{"formula": "indium tantalate (InTaO₄)", "sg": "C2/m", "xc": "DFT-HSE06", "calculated lowest direct band-gap energy E_dir [eV]": 5.638}
{"formula": "AlIn₂As₂N", "sg": "Imm2", "xc": "DFT-r2SCAN", "ρ_calc [g/cm³]": 5.491, "average nearest-neighbor distance [Å]": 2.330, "cell parameter a [Å]": 3.829, "cell length b [Å]": 4.045, "cell parameter along the c axis [Å]": 16.42, "⟨dNN⟩ (N site, 4-fold coordination) [Å]": 2.172}
{"formula": "HgAs₄Sb₄S", "sg": "R3m", "xc": "WC", "D(E) averaged from about 0.2 eV below to about 0.2 eV above EF [states/eV per atom]": 0.226}
{"formula": "Au₂BaBP", "sg": "I4mm", "xc": "DFT-PBEsol", "D(E) averaged from about 0.2 eV below to about 0.2 eV above EF [states/eV per atom]": 0.294, "elastic tensor component C11 [GPa]": 130.5, "elastic tensor component C12 [GPa]": 45.59, "elastic tensor component C13 [GPa]": 42.51, "elastic tensor component C33 [GPa]": 51.48, "elastic tensor component C44 [GPa]": 5.27}
{"formula": "NaRaSF", "sg": "P4/nmm", "xc": "DFT-PBEsol", "ε(0)": 11.7}
{"formula": "PtSnS₄", "sg": "P3̄m1", "case": "+1.5% uniaxial strain along [1-100]", "xc": "r2SCAN+D3(BJ)", "volume [Å³ per atom]": 20.9}
{"formula": "SnNiLuLi", "sg": "F4̄3m", "case": "+1% biaxial strain in the (001) plane", "xc": "DFT-HSE06", "ρ_calc [g/cm³]": 8.827, "average nearest-neighbor distance [Å]": 2.800, "shortest Sn–neighbor distance in the first coordination shell [Å]": 2.800, "maximum first-shell Sn–neighbour separation r_max [Å]": 2.800, "relative change in the (001) interplanar spacing [%]": -0.666}
{"formula": "lanthanum scandate (LaScO₃)", "sg": "R3c", "xc": "DFT-r2SCAN", "formation energy per atom [eV per atom]": -3.86}
{"formula": "HfTiN2O", "sg": "I4mm", "case": "+0.8% biaxial strain in the (110) plane", "xc": "BLYP+U", "ε(0)": 25.9}
{"formula": "Rb2AgZrOF5", "sg": "I4mm", "xc": "DFT-r2SCAN", "formation energy per atom [eV per atom]": -3.00}
{"formula": "Ta₃B₂S", "sg": "P6₃/mmc", "xc": "DFT-r2SCAN", "ρph(300 K) in the ab plane [μΩ·cm]": 20.20, "phonon resistivity ρph parallel to c at T = 300 K [μΩ·cm]": 31.55, "electron-phonon coupling constant λ": 0.415, "electron mean free path (EMFP) at 300 K [nm]": 7.796}
{"formula": "PbCaTe₂", "sg": "R3̄m", "xc": "DFT-r2SCAN", "incompressibility [GPa]": 41}
{"formula": "Sn₂Ru₂LaCa", "sg": "P4mm", "case": "+1.5% biaxial strain in the (001) plane", "xc": "DFT-HSE06", "lowest zone-center optical phonon frequency (negative if imaginary) [cm-1]": 81.54}
{"formula": "BiScS₂", "sg": "P1", "xc": "r2SCANh", "calculated VBM–CBM gap [eV]": 0.64}
{"formula": "Sn₄In₄AgCu", "sg": "Amm2", "xc": "vdW-DF", "remark": "doubtful: the cell and its end members may not have kept one structure", "excess enthalpy over a mechanical mixture of Fmm2 AgIn₂Sn₂ and Fmm2 CuIn₂Sn₂ [meV/atom]": 8.323}
{"formula": "Be₄Pb₂S₃Se₃", "sg": "P3m1", "xc": "DFT-HSE06", "formation energy per atom [eV per atom]": -0.68}
{"formula": "B2In2PAs3", "sg": "Cm", "xc": "DFT-r2SCAN", "D(E) averaged from about 0.4 eV below to about 0.4 eV above EF [states/eV per atom]": 0.087, "maximum zone-centre vibrational frequency of the computational cell [cm-1]": 664.2}
{"formula": "Sr₄Br₃Cl₅", "sg": "Pm", "case": "+5.4% shear strain between [100] and [010]", "xc": "TM", "calculated lowest direct band-gap energy E_dir [eV]": 4.955}
{"formula": "GaRuSr₂O₆", "sg": "Fm3̄m", "xc": "WC", "remark": "not the ground state", "calculated VBM–CBM gap [eV]": 0.00}
{"formula": "BaB2GeO6", "sg": "R-3", "xc": "DFT-r2SCAN", "electron band mass [mₑ]": 1.20}
{"formula": "Al₂Co₂Ti", "sg": "I4/mmm", "case": "at 6 GPa", "xc": "DFT (LDA)", "volume [Å³ per atom]": 12.1}
{"formula": "PtS", "sg": "P42/mmc", "case": "+1% uniaxial strain along [100]", "xc": "PET-OMat-S (machine-learned potential)", "strain energy [meV/atom]": 0.762, "uniaxial stress (+ tensile, − compressive) [GPa]": 1.308}
{"formula": "Al₃GaSb₄", "sg": "R3m", "xc": "HISS", "calculated VBM–CBM gap [eV]": 1.62}
{"formula": "ZnMgBa₆O₈", "sg": "R32", "xc": "r2SCAN+rVV10", "volume [Å³ per atom]": 18.5}